DFT results

Q: What does vdW-DF2 give for ZrTiSe4 in P2/m (-3% biaxial strain in the (100) plane)?
A: The D(E) averaged from about 0.2 eV below to about 0.2 eV above E_F is 0.182 states/eV per atom, the ΔE vs. the undeformed cell is 19.05 meV per atom and the direction-averaged in-plane stress σ_ip (positive for tension) is -3.825 GPa.

Q: What does AM05 give for orthorhombic tantalum niobium silicide (Ta₂NbSi) in #40?
A: The D(E) averaged from about 0.2 eV below to about 0.2 eV above E_F is 1.094 states/eV per atom.

Task: estimate the r2SCAN result for trigonal intermetallic Ba₂AlAu in #156.
Answer: D(E) averaged from about 0.2 eV below to about 0.2 eV above E_F 1.103 states/eV per atom, mean carrier speed at the Fermi energy 2.572 10⁵ m/s, Drude plasma energy ħω_p averaged over directions 2.467 eV, Drude ħω_p (ab-plane component) 2.574 eV, c-axis Drude plasma frequency 2.239 eV and directionally averaged resistivity–mean free path product 24.77 10⁻¹⁶ Ω m²

Q: What does HSE06 give for orthorhombic intermetallic Ti₃Mn in #71?
A: The D(E) averaged from about 0.2 eV below to about 0.2 eV above E_F is 0.447 states/eV per atom and the mean carrier speed at the Fermi energy is 4.246 10⁵ m/s.

Q: What does HSE06 give for TiRh5 in Cmmm?
A: The D(E) averaged from about 0.2 eV below to about 0.2 eV above E_F is 0.660 states/eV per atom.

Q: What does r2SCAN+SOC give for trigonal TaTi₂SiC₄ in #156?
A: The D(E) averaged from about 0.2 eV below to about 0.2 eV above E_F is 0.328 states/eV per atom.

Q: What does HSE06 give for VTa2NbC4 in P4/mmm?
A: The D(E) averaged from about 0.2 eV below to about 0.2 eV above E_F is 0.339 states/eV per atom.

Task: estimate the WC result for orthorhombic cobalt nickel silicide (CoNiSi₂) in #26.
Answer: D(E) averaged from about 0.2 eV below to about 0.2 eV above E_F 0.321 states/eV per atom

Q: What does r2SCAN give for TaCo3Zn2 in P4/mmm?
A: The D(E) averaged from about 0.2 eV below to about 0.2 eV above E_F is 0.741 states/eV per atom, the spin polarisation of the electronic states near the Fermi level is -18.95 % and the maximum site-projected spin moment is 1.678 μ_B.

Task: estimate the HISS result for orthorhombic intermetallic Hf₅Mo in #65.
Answer: D(E) averaged from about 0.2 eV below to about 0.2 eV above E_F 0.652 states/eV per atom

Task: estimate the SOGGA result for MoSi2-type Au2Al in I4/mmm (+0.5% biaxial strain in the (001) plane).
Answer: D(E) averaged from about 0.2 eV below to about 0.2 eV above E_F 0.242 states/eV per atom, mean carrier speed at the Fermi energy 11.37 10⁵ m/s, ΔE vs. the undeformed cell 0.417 meV per atom and direction-averaged in-plane stress σ_ip (positive for tension) 0.810 GPa

Task: estimate the LDA result for rhombohedral ordered CGe₀.₅Si₃.₅ in #160.
Answer: D(E) averaged from about 0.2 eV below to about 0.2 eV above E_F 0.130 states/eV per atom

Task: estimate the r2SCAN result for cubic ordered In₀.₇₅Ga₀.₂₅ in #221 (remark: doubtful: the k-mesh, or the interpolation on it, may be too coarse).
Answer: D(E) averaged from about 0.2 eV below to about 0.2 eV above E_F 0.520 states/eV per atom and mean carrier speed at the Fermi energy 11.59 10⁵ m/s

Task: estimate the LDA result for tetragonal intermetallic Ag₅Al₃ in #123.
Answer: D(E) averaged from about 0.2 eV below to about 0.2 eV above E_F 0.288 states/eV per atom

Task: estimate the HISS result for orthorhombic yttrium nickel germanide (YNi₄Ge) in #65.
Answer: D(E) averaged from about 0.2 eV below to about 0.2 eV above E_F 0.402 states/eV per atom

Q: What does PBEsol give for cubic Laves phase YbCo₂ ((001) biaxial strain, ε_∥ = +3%, ε_⊥ = 0)?
A: The D(E) averaged from about 0.2 eV below to about 0.2 eV above E_F is 1.897 states/eV per atom, the spin polarisation of the electronic states near the Fermi level is -80.85 %, the maximum site-projected spin moment is 1.426 μ_B, the ΔE vs. the undeformed cell is 20.52 meV per atom and the direction-averaged in-plane stress σ_ip (positive for tension) is 7.183 GPa.

Task: estimate the HSE06 result for rhombohedral zinc chromium oxide (ZnCrO₃) in #148.
Answer: D(E) averaged from about 0.2 eV below to about 0.2 eV above E_F 0.114 states/eV per atom, spin polarisation of the electronic states near the Fermi level 100 % and maximum site-projected spin moment 2.001 μ_B

Q: What does r2SCAN+D3(BJ) give for trigonal HfPbSe₃Te in #156?
A: The D(E) averaged from about 0.2 eV below to about 0.2 eV above E_F is 0.160 states/eV per atom, the arithmetic mean of the Voigt and Reuss shear moduli is 15.16 GPa, the modulus of elasticity (Hill average) is 38.95 GPa, the second-order elastic constant C11 is 88.52 GPa, the second-order elastic constant C12 is 28.44 GPa and the second-order elastic constant C13 is 11.73 GPa.

Task: estimate the PBEsol result for Co2Si in P-62m.
Answer: D(E) averaged from about 0.2 eV below to about 0.2 eV above E_F 0.897 states/eV per atom, spin polarisation of the electronic states near the Fermi level -47.72 % and maximum site-projected spin moment 1.075 μ_B

Task: estimate the PBEsol result for tetragonal intermetallic RuPt in #123 ([100]–[001] shear strain: +6.75%).
Answer: D(E) averaged from about 0.2 eV below to about 0.2 eV above E_F 1.392 states/eV per atom, mean carrier speed at the Fermi energy 4.768 10⁵ m/s, ΔE vs. the undeformed cell 44.00 meV per atom and τ 14.61 GPa

Q: What does LDA give for monoclinic scandium hafnium titanium oxide (ScHfTi₂O₄) in #10 (lattice parameters set to ScHfTi₂N₄ values)?
A: The D(E) averaged from about 0.2 eV below to about 0.2 eV above E_F is 0.497 states/eV per atom.

In experiments on unstrained MnAl (τ, P4/mmm), the ordered moment is 1.94 μB (for Mn).
Q: What does r2SCAN+rVV10 give for L10 MnAl (-0.5% [100] uniaxial strain)?
A: The D(E) averaged from about 0.2 eV below to about 0.2 eV above E_F is 0.502 states/eV per atom, the mean carrier speed at the Fermi energy is 5.478 10⁵ m/s, the spin polarisation of the electronic states near the Fermi level is -44.26 %, the maximum site-projected spin moment is 2.861 μ_B, the ΔE vs. the undeformed cell is 0.233 meV per atom and the uniaxial stress (+ tensile, − compressive) is -1.184 GPa.

Task: estimate the SCAN result for AuAs in P-3m1.
Answer: D(E) averaged from about 0.2 eV below to about 0.2 eV above E_F 0.369 states/eV per atom

Task: estimate the HSE06+D3(BJ) result for trigonal Hf₃SSe₂Te₃ in #156 (under biaxial strain of -4.5% in the (0001) plane).
Answer: D(E) averaged from about 0.2 eV below to about 0.2 eV above E_F 0.209 states/eV per atom, ΔE vs. the undeformed cell 43.95 meV per atom and direction-averaged in-plane stress σ_ip (positive for tension) -6.783 GPa